Relaxed structures from a DFT study of F on O's site next to Ge on Si's site in SiO2 (P3221)

They can include metastable forms and reference structures, such as a clean host or a free molecule. Learned potentials proposed many of the starting structures, and made any amorphous part.

A periodic cell (FGeO95Si47, charge +1), relaxed in HSE06:
144
Lattice="-12.4556 4.3147 0 -2.4911 -12.9442 0 7.4733 4.3147 10.9336" pbc="T T T"
Si -6.162 -10.683 0.007
Si -8.655 -6.366 0.017
Si -13.649 -6.328 0.038
O -4.739 -10.427 0.713
O -12.217 -6.072 0.725
O -7.233 -6.106 0.73
O -2.239 -6.116 0.692
O -9.713 -1.771 0.673
O -4.751 -1.773 0.693
O -12.229 2.501 0.69
O -7.231 2.473 0.695
O -2.25 -11.138 1.147
O -9.727 -6.823 1.134
O -4.732 -6.823 1.129
O -12.192 -2.519 1.115
O -7.233 -2.52 1.104
O -2.271 -2.533 1.103
O -9.74 1.78 1.089
O -4.734 1.783 1.123
Si -3.683 -10.883 1.841
Si -11.154 -6.566 1.83
Si -6.155 -6.572 1.833
Si -1.169 -6.587 1.806
Si -8.657 -2.242 1.798
Si -3.692 -2.25 1.811
Si -11.16 2.042 1.81
Si -6.161 2.034 1.82
O -1.625 -7.981 2.475
O -11.642 -7.933 2.525
O -6.635 -7.942 2.538
O -9.164 -3.607 2.495
O -4.191 -3.612 2.516
O 0.811 -3.637 2.512
O -6.639 0.683 2.547
O -1.681 0.706 2.554
O -3.55 -9.717 2.95
O -1.048 -5.448 2.944
O -8.528 -1.101 2.927
O -3.547 -1.104 2.932
O 1.439 -1.113 2.92
O -6.04 3.214 2.921
O -11.017 -5.425 2.967
O -6.031 -5.437 2.978
Si -7.562 -8.668 3.629
Si -2.563 -8.633 3.609
Si -10.095 -4.283 3.614
Si -5.104 -4.301 3.645
Si -0.116 -4.328 3.637
Si -7.595 -0.005 3.649
Si -10.09 4.307 3.634
Si -2.616 -0.009 3.657
O -3.454 -7.464 4.273
O -1.058 -3.227 4.338
O -8.54 1.1 4.339
O 1.425 1.092 4.341
O -8.485 -7.55 4.373
O -11.01 -3.204 4.362
O -6.053 -3.224 4.373
O -3.572 1.069 4.379
O -1.651 -9.32 4.747
O -9.127 -4.993 4.725
O -4.163 -4.977 4.78
O 0.826 -5.002 4.761
O -6.679 -0.701 4.779
O -1.681 -0.71 4.766
O -9.148 3.622 4.752
O -4.163 3.596 4.766
Si -8.787 -6.386 5.393
Si -3.585 -6.336 5.401
Si 1.319 -6.354 5.476
Si -6.179 -2.056 5.484
Si -1.192 -2.077 5.462
Si -3.693 2.229 5.489
Si -8.675 2.252 5.458
Si 1.305 2.252 5.452
F -7.295 -6.068 6.135
O -2.21 -6.065 6.17
O -9.709 -1.784 6.173
O -4.751 -1.792 6.178
O 0.224 -1.81 6.177
O -7.247 2.512 6.164
O -2.267 2.502 6.181
O 2.742 2.498 6.151
O -4.656 -6.938 6.491
O 0.263 -6.825 6.601
O -2.265 -2.553 6.571
O -7.233 -2.536 6.609
O 2.718 -2.52 6.579
O -4.764 1.805 6.619
O 0.242 1.813 6.581
O -7.224 6.143 6.608
Si -1.159 -6.556 7.301
Si -8.664 -2.267 7.303
Si -3.675 -2.259 7.283
Si 1.299 -2.257 7.293
Si -6.211 2.013 7.292
Si -1.183 2.055 7.288
Si 3.77 2.061 7.307
Ge -6.004 -6.684 7.457
O -4.294 4.837 7.899
O 3.298 -7.967 7.968
O -1.675 -7.923 7.979
O -4.183 -3.627 7.989
O 0.826 -3.617 8.013
O -6.697 0.633 7.96
O -1.646 0.691 8.005
O 3.33 0.683 7.997
O -1.044 -5.413 8.428
O -3.52 -1.115 8.406
O 1.437 -1.092 8.401
O -1.067 3.234 8.387
O 3.903 3.218 8.412
O 3.907 -5.46 8.454
O -6.091 -5.372 8.516
O -6.136 3.13 8.466
Si 2.365 -8.627 9.11
Si -0.107 -4.307 9.132
Si -7.616 -0.013 9.121
Si -2.588 -0.005 9.113
Si 2.376 0.002 9.113
Si -5.194 4.234 9.14
Si -0.122 4.329 9.094
Si -5.072 -4.254 9.169
O 1.443 -7.514 9.811
O -6.024 -3.167 9.848
O -1.052 -3.209 9.837
O 3.913 -3.202 9.805
O -3.537 1.1 9.802
O 1.447 1.129 9.793
O -6.052 5.419 9.792
O -1.088 5.452 9.756
O -1.664 -0.688 10.243
O 3.305 -0.685 10.238
O -4.185 3.612 10.219
O 0.791 3.643 10.23
O 5.794 3.614 10.216
O -4.141 -4.985 10.251
O 0.823 -4.999 10.252
O -6.67 -0.662 10.257
Si 3.8 -2.053 10.931
Si -3.665 2.251 10.922
Si 1.301 2.275 10.92
Si 6.27 2.253 10.93
Si -1.185 6.567 10.929

A periodic cell (FGeO95Si47, net moment 1 μB), relaxed in HSE06:
144
Lattice="-12.4556 4.3147 0 -2.4911 -12.9442 0 7.4733 4.3147 10.9336" pbc="T T T"
Si -6.156 -10.7 0.011
Si -8.659 -6.39 0.028
Si -6.13 -2.092 0.021
Si -1.187 -2.085 0.002
Si -8.6 2.295 0.075
O -12.219 -6.174 0.609
O -9.675 -1.729 0.64
O -12.186 2.485 0.646
O -4.722 -10.424 0.688
O -7.238 -6.13 0.735
O -2.233 -6.142 0.689
O -4.711 -1.808 0.719
O -7.191 2.573 0.787
O -2.249 -11.186 1.112
O -9.733 -6.838 1.145
O -4.735 -6.831 1.104
O -12.157 -2.452 1.091
O -7.219 -2.542 1.123
O -2.214 -2.476 1.183
O -9.696 1.822 1.158
O -4.709 1.806 1.161
Si -3.665 -10.879 1.816
Si -11.188 -6.569 1.78
Si -6.144 -6.571 1.836
Si -1.136 -6.576 1.79
Si -8.654 -2.231 1.788
Si -11.15 2.068 1.81
Si -3.654 -2.233 1.859
Si -6.121 2.077 1.885
O -1.533 -7.994 2.444
O -11.666 -7.904 2.542
O -9.214 -3.577 2.473
O 0.816 -3.609 2.514
O -6.606 -7.93 2.568
O -4.146 -3.594 2.553
O -6.617 0.707 2.568
O -1.69 0.736 2.561
O -11.133 -5.344 2.826
O -3.497 -9.696 2.896
O -6.008 -5.402 2.936
O -1.043 -5.428 2.923
O -8.508 -1.085 2.911
O 1.396 -1.072 2.913
O -3.559 -1.062 2.965
O -5.991 3.228 3.002
Si -2.518 -8.607 3.564
Si -10.197 -4.26 3.554
Si -0.131 -4.298 3.624
Si -10.115 4.327 3.641
Si -7.544 -8.605 3.693
Si -5.089 -4.294 3.657
Si -7.582 0.003 3.653
Si -2.614 0.031 3.678
O -3.388 -7.4 4.158
O -1.081 -3.194 4.311
O -11.118 -3.149 4.264
O -8.539 1.1 4.34
O -8.486 -7.487 4.37
O -6.053 -3.207 4.352
O -3.545 1.114 4.42
O 1.404 1.105 4.365
O -1.659 -9.298 4.741
O -9.322 -4.998 4.682
O -9.182 3.612 4.746
O -4.139 -4.963 4.769
O 0.794 -4.957 4.77
O -6.675 -0.699 4.784
O -1.667 -0.677 4.773
O -4.142 3.634 4.811
Si -3.689 -6.386 5.372
Si 1.249 -6.353 5.431
Si -8.752 -6.302 5.415
Si -6.199 -2.069 5.486
Si -1.203 -2.06 5.454
Si -8.687 2.254 5.456
Si -3.7 2.271 5.534
Si 1.295 2.283 5.461
F -7.394 -5.845 6.055
O -9.775 -1.84 6.137
O -4.888 -7.038 6.216
O -4.784 -1.816 6.21
O 0.217 -1.818 6.171
O -7.27 2.524 6.173
O 2.724 2.53 6.16
O -2.365 -6.136 6.258
O -2.291 2.531 6.272
O 0.171 -6.822 6.534
O -7.286 -2.534 6.581
O -2.278 -2.534 6.556
O 2.705 -2.536 6.571
O -4.79 1.812 6.63
O 0.232 1.859 6.594
O -7.249 6.146 6.579
Si -1.221 -6.573 7.299
Si -8.718 -2.293 7.27
Si -3.68 -2.259 7.297
Si 1.288 -2.272 7.286
Si -6.24 2.008 7.303
Si -1.175 2.079 7.338
Si 3.776 2.057 7.286
O -4.455 4.888 7.839
O -6.731 0.603 7.921
Ge -2.962 5.825 7.871
O 3.251 -7.973 7.969
O -1.643 -7.947 8.029
O 0.81 -3.63 8.006
O -1.594 0.698 8.046
O 3.3 0.676 7.962
O -4.125 -3.604 8.053
O -5.922 -5.504 8.433
O 3.838 -5.458 8.399
O -1.063 -5.419 8.412
O -3.511 -1.072 8.377
O 1.433 -1.112 8.398
O 3.884 3.187 8.431
O -6.183 3.076 8.516
O -1.044 3.244 8.458
Si 2.355 -8.662 9.116
Si -5.058 -4.347 9.138
Si -0.119 -4.327 9.124
Si -7.64 -0.059 9.079
Si -2.572 -0.003 9.121
Si 2.392 -0.025 9.098
Si -5.229 4.238 9.098
Si -0.057 4.309 9.167
O 1.433 -7.562 9.849
O -6.081 -3.294 9.801
O 3.924 -3.253 9.813
O -1.051 -3.232 9.846
O -3.51 1.11 9.808
O 1.471 1.071 9.835
O -6.12 5.335 9.87
O -0.948 5.426 9.919
O -4.148 3.635 10.147
O 0.819 -5.034 10.228
O -6.687 -0.764 10.172
O 3.345 -0.724 10.193
O 5.805 3.581 10.206
O -4.096 -4.984 10.278
O -1.67 -0.714 10.251
O 0.879 3.592 10.25
Si -6.195 -2.115 10.891
Si 3.815 -2.083 10.917
Si -3.634 2.299 10.887

A periodic cell (FGeO95Si47, charge -1), relaxed in HSE06:
144
Lattice="-12.4556 4.3147 0 -2.4911 -12.9442 0 7.4733 4.3147 10.9336" pbc="T T T"
Si -3.688 -6.396 0.016
Si -8.673 2.238 0.021
Si -13.76 -6.394 0.102
O -4.667 -10.521 0.542
O -12.276 -6.153 0.709
O -7.253 -6.129 0.68
O -2.268 -6.108 0.707
O -9.673 -1.751 0.688
O -4.725 -1.782 0.694
O -7.244 2.508 0.715
O -12.196 2.552 0.71
O -4.769 -6.866 1.119
O -9.763 -6.846 1.07
O -7.206 -2.52 1.124
O -2.23 -2.498 1.1
O -12.185 -2.362 1.104
O -9.73 1.753 1.141
O -4.736 1.789 1.084
O -2.351 -10.974 1.278
Si -11.177 -6.578 1.8
Si -1.175 -6.561 1.817
Si -6.186 -6.542 1.82
Si -8.633 -2.243 1.817
Si -3.642 -2.202 1.816
Si -11.153 2.059 1.838
Si -6.142 2.061 1.81
Si -3.857 -10.664 1.994
O -1.519 -7.968 2.451
O -11.625 -7.933 2.546
O -9.139 -3.604 2.513
O 0.77 -3.599 2.543
O -6.624 0.702 2.536
O -6.71 -7.831 2.605
O -4.114 -3.543 2.566
O -1.562 0.807 2.713
F -5.136 -9.961 2.8
O -6.027 -5.316 2.85
O -11.009 -5.405 2.892
O -1.105 -5.391 2.935
O -8.495 -1.094 2.941
O -3.489 -1.005 2.875
O -6.014 3.225 2.915
O 1.468 -1.114 2.959
Ge -2.707 -8.896 3.409
Si -10.086 -4.309 3.616
Si -5.066 -4.29 3.631
Si -7.557 0.007 3.649
Si -7.607 -8.621 3.678
Si -0.163 -4.311 3.653
Si -2.588 0.056 3.694
Si -10.06 4.312 3.663
O -3.64 -7.579 4.222
O -11.022 -3.206 4.315
O -8.591 -7.546 4.376
O -6.017 -3.212 4.363
O -1.095 -3.227 4.394
O -3.615 1.047 4.449
O -8.498 1.099 4.366
O 1.452 1.063 4.397
O -9.169 -5.01 4.743
O -4.159 -5.045 4.719
O 0.794 -5.011 4.75
O -1.662 -9.341 4.802
O -6.633 -0.694 4.768
O -1.733 -0.721 4.827
O -9.099 3.619 4.76
O -4.258 3.622 4.848
Si -3.69 -6.462 5.359
Si 1.285 -6.379 5.441
Si -8.673 -6.363 5.463
Si -6.169 -2.062 5.478
Si -1.235 -2.079 5.516
Si -8.64 2.258 5.479
Si -3.702 2.26 5.503
Si 1.307 2.25 5.486
O -2.269 -6.196 6.094
O -7.233 -6.074 6.127
O -9.743 -1.798 6.141
O -4.759 -1.805 6.204
O 0.2 -1.81 6.2
O -7.228 2.512 6.208
O -2.246 2.525 6.154
O 2.74 2.483 6.198
O -4.751 -6.84 6.535
O 0.233 -6.854 6.564
O -2.288 -2.554 6.65
O -7.258 -2.524 6.573
O 2.716 -2.509 6.569
O 0.248 1.765 6.614
O -7.212 6.129 6.617
O -4.725 1.81 6.673
Si -6.163 -6.553 7.241
Si -1.209 -6.59 7.236
Si -8.686 -2.256 7.269
Si 1.297 -2.26 7.289
Si -3.711 -2.243 7.346
Si 3.807 2.035 7.309
Si -6.165 2.064 7.338
Si -1.182 2.067 7.278
O -4.194 5.029 7.927
O -1.666 -7.927 8.007
O 3.281 -7.933 7.973
O 0.836 -3.629 7.994
O -6.662 0.702 8.03
O -1.679 0.716 8.001
O 3.345 0.66 8.013
O -4.245 -3.544 8.121
O -1.08 -5.393 8.32
O -6.042 -5.416 8.386
O 3.899 -5.399 8.365
O 1.436 -1.102 8.403
O -3.569 -1.046 8.411
O -1.058 3.229 8.392
O 3.93 3.18 8.433
O -6.044 3.228 8.451
Si 2.364 -8.63 9.105
Si -0.132 -4.332 9.077
Si -7.608 -0.022 9.119
Si -2.609 0.03 9.119
Si 2.383 -0.014 9.118
Si -5.075 4.347 9.089
Si -0.115 4.318 9.109
Si -5.178 -4.315 9.189
O 1.377 -7.553 9.77
O -1.067 -3.225 9.785
O 3.911 -3.238 9.835
O -3.525 1.134 9.845
O 1.455 1.103 9.815
O -5.995 5.447 9.818
O -1.056 5.408 9.828
O -6.171 -3.312 9.971
O 0.787 -5.039 10.193
O -6.674 -0.752 10.198
O -1.67 -0.697 10.21
O 3.289 -0.719 10.246
O 0.817 3.613 10.223
O 5.815 3.645 10.216
O -4.07 3.684 10.163
O -4.21 -5.036 10.264
Si 1.324 -6.392 10.896
Si -1.202 -2.072 10.907
Si -3.633 2.332 10.92
Si 1.325 2.26 10.93
Si 6.313 2.292 10.928

A periodic cell (FGeO95Si47, charge +1), relaxed in DD-r2SCAN (41.7% exact exchange):
144
Lattice="-12.2604 4.2471 0 -2.4521 -12.7414 0 7.3562 4.2471 10.7833" pbc="T T T"
Si -6.054 -10.491 0.005
Si -13.421 -6.198 0.039
Si -8.507 -6.241 0.016
O -2.159 -6.016 0.646
O -9.52 -1.742 0.633
O -4.632 -1.737 0.644
O -7.073 2.44 0.643
O -11.99 2.461 0.642
O -4.621 -10.257 0.666
O -11.98 -5.966 0.686
O -7.074 -6.005 0.684
O -11.959 -2.488 1.142
O -7.075 -2.475 1.126
O -2.191 -2.491 1.125
O -9.54 1.749 1.114
O -4.617 1.752 1.14
O -2.17 -10.959 1.167
O -9.528 -6.72 1.155
O -4.612 -6.716 1.15
Si -3.614 -10.735 1.814
Si -10.966 -6.484 1.807
Si -6.047 -6.492 1.808
Si -1.142 -6.507 1.783
Si -8.511 -2.229 1.776
Si -3.624 -2.236 1.783
Si -10.972 1.986 1.786
Si -6.056 1.978 1.79
O -1.632 -7.894 2.409
O -9.039 -3.595 2.425
O -4.152 -3.598 2.435
O 0.776 -3.623 2.442
O -6.554 -7.862 2.462
O -11.485 -7.849 2.451
O -6.565 0.627 2.466
O -1.679 0.648 2.473
O -3.524 -9.608 2.949
O -1.059 -5.401 2.941
O -8.425 -1.127 2.93
O -3.521 -1.13 2.932
O 1.389 -1.135 2.919
O -5.97 3.118 2.918
O -10.859 -5.385 2.972
O -5.963 -5.394 2.977
Si -7.471 -8.534 3.577
Si -2.557 -8.499 3.563
Si -0.142 -4.26 3.588
Si -9.956 -4.217 3.57
Si -5.049 -4.234 3.59
Si -7.504 -0.005 3.598
Si -2.603 -0.009 3.603
Si -9.959 4.24 3.584
O -3.437 -7.316 4.183
O -1.069 -3.136 4.242
O -8.431 1.124 4.243
O 1.378 1.116 4.247
O -8.379 -7.392 4.27
O -10.859 -3.114 4.269
O -5.982 -3.135 4.274
O -3.541 1.098 4.274
O -1.649 -9.131 4.719
O -8.994 -4.871 4.703
O -4.114 -4.859 4.74
O 0.789 -4.883 4.734
O -1.678 -0.655 4.738
O -6.592 -0.647 4.746
O -9.026 3.609 4.723
O -4.121 3.586 4.74
Si -8.637 -6.266 5.326
Si -3.518 -6.213 5.324
Si 1.313 -6.231 5.403
Si -6.067 -2 5.406
Si -1.16 -2.019 5.386
Si -8.525 2.242 5.383
Si -3.623 2.218 5.411
Si 1.298 2.242 5.379
F -7.136 -5.991 6.028
O -2.122 -5.97 6.038
O -7.085 2.477 6.041
O 2.746 2.464 6.031
O -4.628 -1.762 6.055
O 0.271 -1.776 6.05
O -9.509 -1.75 6.054
O -2.185 2.465 6.057
O -4.536 -6.806 6.445
O -2.179 -2.511 6.521
O 2.725 -2.479 6.528
O 0.286 1.784 6.53
O 0.308 -6.72 6.55
O -7.073 -2.497 6.552
O -4.643 1.771 6.561
O -7.067 6.042 6.553
Si -1.129 -6.473 7.197
Si -8.512 -2.25 7.203
Si -3.604 -2.245 7.184
Si 1.291 -2.242 7.191
Si -6.099 1.962 7.19
Si -1.152 2.002 7.188
Si 3.724 2.008 7.207
Ge -5.909 -6.595 7.355
O 3.229 -7.878 7.824
O -1.674 -7.834 7.832
O -4.138 -3.609 7.846
O -6.612 0.589 7.819
O -4.235 4.735 7.781
O 0.789 -3.601 7.862
O -1.644 0.641 7.86
O 3.252 0.634 7.852
O -1.058 -5.363 8.344
O -3.493 -1.134 8.329
O 1.386 -1.113 8.324
O -1.079 3.149 8.306
O 3.82 3.131 8.332
O 3.827 -5.409 8.373
O -6.022 -5.313 8.422
O -6.06 3.051 8.375
Si 2.305 -8.488 8.983
Si -5.025 -4.182 9.039
Si -0.134 -4.237 9.003
Si -7.521 -0.007 8.997
Si -2.577 -0.003 8.99
Si 2.309 0.004 8.99
Si -5.139 4.172 9.018
Si -0.149 4.266 8.967
O 1.396 -7.354 9.637
O 3.824 -3.111 9.634
O -3.51 1.125 9.633
O 1.396 1.152 9.624
O -5.988 5.372 9.622
O -1.101 5.408 9.585
O -5.953 -3.068 9.675
O -1.061 -3.114 9.661
O -4.106 -4.866 10.146
O 0.784 -4.878 10.146
O -1.663 -0.632 10.142
O 3.231 -0.63 10.134
O -4.152 3.594 10.125
O 0.755 3.631 10.122
O 5.685 3.602 10.113
O -6.586 -0.601 10.154
Si 3.752 -1.996 10.781
Si -3.601 2.237 10.777
Si 6.185 2.241 10.779
Si 1.29 2.266 10.769
Si -1.158 6.489 10.777

A periodic cell (FGeO95Si47, net moment 1 μB), relaxed in DD-r2SCAN (41.7% exact exchange):
144
Lattice="-12.2604 4.2471 0 -2.4521 -12.7414 0 7.3562 4.2471 10.7833" pbc="T T T"
Si -6.046 -10.498 0.021
Si -8.514 -6.265 0.032
Si -6.014 -2.036 0.024
Si -1.16 -2.025 0.01
Si -8.444 2.294 0.081
O -4.599 -10.249 0.646
O -11.981 -6.066 0.581
O -2.152 -6.044 0.646
O -9.486 -1.696 0.595
O -11.951 2.447 0.601
O -7.078 -6.031 0.687
O -4.584 -1.783 0.679
O -7.026 2.558 0.751
O -2.166 -11.007 1.139
O -4.615 -6.723 1.132
O -7.064 -2.497 1.141
O -11.922 -2.417 1.113
O -9.535 -6.733 1.173
O -2.127 -2.431 1.22
O -9.497 1.811 1.184
O -4.584 1.79 1.196
Si -3.594 -10.724 1.797
Si -10.997 -6.487 1.767
Si -6.038 -6.487 1.815
Si -1.104 -6.492 1.77
Si -8.511 -2.213 1.761
Si -3.58 -2.218 1.845
Si -10.963 2.022 1.787
Si -6.01 2.035 1.871
O -1.529 -7.902 2.391
O -9.093 -3.555 2.404
O 0.79 -3.588 2.447
O -11.504 -7.827 2.474
O -6.53 -7.843 2.503
O -4.1 -3.579 2.486
O -6.538 0.665 2.496
O -1.689 0.688 2.49
O -10.97 -5.308 2.848
O -3.466 -9.577 2.903
O -5.946 -5.351 2.937
O -1.047 -5.373 2.917
O -8.407 -1.099 2.903
O 1.337 -1.085 2.912
O -3.531 -1.082 2.971
O -5.925 3.144 3.017
Si -2.509 -8.462 3.526
Si -10.052 -4.19 3.517
Si -5.042 -4.22 3.61
Si -0.15 -4.225 3.575
Si -7.496 0.012 3.6
Si -2.599 0.036 3.633
Si -9.991 4.266 3.596
Si -7.45 -8.463 3.656
O -3.37 -7.238 4.065
O -10.964 -3.06 4.181
O -1.085 -3.101 4.219
O -8.438 1.132 4.238
O -8.369 -7.321 4.293
O -5.988 -3.106 4.253
O -3.511 1.143 4.332
O 1.354 1.145 4.266
O -1.663 -9.096 4.729
O -9.172 -4.859 4.668
O -4.107 -4.838 4.746
O 0.76 -4.838 4.741
O -1.659 -0.621 4.748
O -9.076 3.602 4.73
O -6.604 -0.638 4.757
O -4.093 3.625 4.791
Si -3.629 -6.256 5.3
Si -8.588 -6.164 5.362
Si 1.243 -6.227 5.363
Si -6.095 -2.005 5.411
Si -1.17 -2.002 5.381
Si -8.546 2.243 5.384
Si 1.284 2.28 5.394
Si -3.629 2.263 5.471
F -7.217 -5.734 5.957
O -9.577 -1.799 6.023
O 2.726 2.499 6.044
O -2.282 -6.026 6.132
O -4.666 -1.775 6.084
O 0.262 -1.783 6.052
O -7.115 2.486 6.052
O -4.778 -6.924 6.169
O -2.212 2.503 6.17
O 0.215 -6.713 6.488
O -7.129 -2.494 6.529
O -2.197 -2.492 6.504
O 2.708 -2.506 6.522
O 0.275 1.826 6.548
O -7.085 6.075 6.538
O -4.676 1.784 6.583
Si -1.194 -6.49 7.201
Si -8.571 -2.276 7.174
Si 1.28 -2.259 7.19
Si -3.616 -2.248 7.194
Si -6.137 1.957 7.204
Si 3.729 2.014 7.193
Si -1.141 2.02 7.252
O -4.431 4.784 7.707
O 3.171 -7.885 7.827
O -6.65 0.559 7.783
O 3.233 0.631 7.82
Ge -2.948 5.694 7.773
O -1.654 -7.865 7.876
O -4.097 -3.6 7.886
O 0.767 -3.614 7.861
O -1.597 0.636 7.898
O -1.074 -5.379 8.347
O 3.756 -5.412 8.327
O -3.488 -1.108 8.311
O 1.391 -1.133 8.322
O -5.86 -5.468 8.371
O -6.129 2.996 8.428
O -1.04 3.138 8.405
O 3.788 3.107 8.36
Si 2.286 -8.519 8.999
Si -5.009 -4.283 9.01
Si -0.148 -4.257 9.005
Si -7.545 -0.056 8.961
Si -2.564 -0.008 9
Si 2.333 -0.021 8.974
Si -5.199 4.175 8.975
Si -0.072 4.239 9.053
O -6.003 -3.201 9.638
O 3.833 -3.165 9.648
O -3.484 1.133 9.632
O 1.382 -7.394 9.686
O -1.068 -3.137 9.674
O 1.424 1.097 9.663
O -6.073 5.291 9.71
O -0.938 5.38 9.766
O -4.123 3.617 10.037
O 0.783 -4.902 10.135
O -6.598 -0.706 10.074
O 3.273 -0.668 10.094
O 5.688 3.572 10.11
O -4.046 -4.862 10.161
O -1.672 -0.657 10.157
O 0.87 3.586 10.153
Si -6.079 -2.056 10.749
Si -3.571 2.288 10.734
Si 3.767 -2.027 10.771

A periodic cell (FGeO95Si47, charge -1), relaxed in DD-r2SCAN (41.7% exact exchange):
144
Lattice="-12.2604 4.2471 0 -2.4521 -12.7414 0 7.3562 4.2471 10.7833" pbc="T T T"
Si -3.616 -6.276 0.011
Si -8.526 2.218 0.012
Si -13.549 -6.289 0.098
O -4.571 -10.306 0.536
O -7.096 -6.027 0.62
O -4.605 -1.756 0.643
O -9.471 -1.725 0.633
O -12.059 -6.079 0.666
O -2.184 -6.024 0.66
O -11.955 2.511 0.661
O -7.086 2.464 0.657
O -4.653 -6.762 1.132
O -9.57 -6.738 1.083
O -7.046 -2.487 1.148
O -2.146 -2.467 1.118
O -11.939 -2.332 1.127
O -4.623 1.737 1.092
O -9.531 1.718 1.156
O -2.296 -10.837 1.282
Si -10.996 -6.511 1.771
Si -6.085 -6.47 1.783
Si -1.135 -6.486 1.789
Si -8.489 -2.239 1.789
Si -3.573 -2.205 1.785
Si -10.963 1.999 1.81
Si -6.039 1.989 1.775
Si -3.793 -10.502 1.984
O -1.499 -7.892 2.382
O -9.028 -3.599 2.428
O -6.554 0.629 2.445
O -11.454 -7.871 2.473
O -6.65 -7.764 2.503
O -4.076 -3.555 2.47
O 0.738 -3.591 2.464
O -1.579 0.762 2.652
F -5.086 -9.834 2.783
O -10.872 -5.373 2.89
O -1.108 -5.353 2.929
O -5.971 -5.291 2.854
O -8.398 -1.13 2.94
O -3.461 -1.058 2.885
O -5.951 3.109 2.912
O 1.421 -1.146 2.958
Ge -2.676 -8.761 3.363
Si -7.519 -8.502 3.616
Si -9.959 -4.253 3.559
Si -5.014 -4.237 3.572
Si -0.181 -4.249 3.599
Si -7.47 -0.004 3.592
Si -9.925 4.235 3.613
Si -2.584 0.041 3.653
O -3.594 -7.433 4.117
O -10.876 -3.126 4.216
O -8.485 -7.407 4.278
O -5.939 -3.126 4.257
O -1.099 -3.142 4.294
O -8.387 1.118 4.261
O 1.413 1.089 4.291
O -3.611 1.035 4.373
O -9.044 -4.901 4.702
O -4.113 -4.941 4.683
O 0.765 -4.898 4.717
O -6.551 -0.647 4.732
O -8.985 3.596 4.743
O -1.665 -9.161 4.764
O -1.721 -0.673 4.804
O -4.205 3.594 4.798
Si -3.616 -6.354 5.276
Si -8.526 -6.253 5.381
Si 1.281 -6.265 5.362
Si -6.051 -2.011 5.394
Si -1.195 -2.03 5.441
Si -8.488 2.235 5.404
Si -3.634 2.238 5.422
Si 1.304 2.236 5.408
O -2.187 -6.107 5.969
O -7.073 -5.991 5.996
O -9.538 -1.781 6.012
O -2.16 2.474 6.009
O -4.626 -1.778 6.069
O 0.253 -1.789 6.074
O -7.062 2.467 6.084
O 2.746 2.455 6.074
O -4.631 -6.76 6.465
O 0.277 -6.75 6.507
O -7.087 -2.49 6.516
O 2.729 -2.491 6.519
O -2.197 -2.523 6.595
O 0.295 1.732 6.554
O -4.597 1.797 6.63
O -7.054 6.032 6.561
Si -6.053 -6.489 7.13
Si -1.176 -6.517 7.133
Si 1.297 -2.258 7.189
Si -8.529 -2.25 7.162
Si -3.636 -2.236 7.238
Si -6.053 2.01 7.241
Si -1.152 2.005 7.164
Si 3.762 1.988 7.209
O 3.223 -7.86 7.82
O 0.8 -3.623 7.846
O -1.679 0.657 7.839
O -4.151 4.895 7.773
O -1.659 -7.857 7.855
O -6.571 0.644 7.882
O 3.268 0.617 7.866
O -4.202 -3.539 7.956
O -1.093 -5.356 8.241
O -5.968 -5.388 8.294
O 3.814 -5.358 8.279
O -3.541 -1.074 8.33
O 1.398 -1.133 8.322
O -1.073 3.132 8.301
O -5.982 3.139 8.377
O 3.846 3.101 8.353
Si 2.311 -8.49 8.977
Si -0.164 -4.266 8.952
Si -7.514 -0.025 8.991
Si -2.599 0.031 8.984
Si 2.323 -0.017 8.992
Si -0.143 4.24 8.977
Si -5.024 4.279 8.961
Si -5.125 -4.257 9.051
O 1.36 -7.373 9.596
O -1.085 -3.129 9.602
O 1.403 1.114 9.646
O -5.926 5.408 9.635
O -1.069 5.355 9.647
O 3.825 -3.146 9.651
O -3.497 1.163 9.659
O -6.108 -3.23 9.782
O 0.736 -4.912 10.102
O -6.601 -0.702 10.101
O 3.225 -0.664 10.14
O -1.67 -0.638 10.102
O 0.775 3.587 10.115
O 5.702 3.631 10.115
O -4.034 3.674 10.063
O -4.169 -4.923 10.152
Si -1.176 -2.014 10.747
Si 1.315 -6.259 10.752
Si 1.314 2.24 10.78
Si -3.561 2.319 10.764
Si 6.23 2.279 10.775
